a learned potential (on structures that it relaxed and DFT didn't) run on Li2GeO3 in Pnma, ion: Li, by: vacancy, directions: 1 finished: activation energy for Li vacancy hopping (machine-learned force field) = 0.13 eV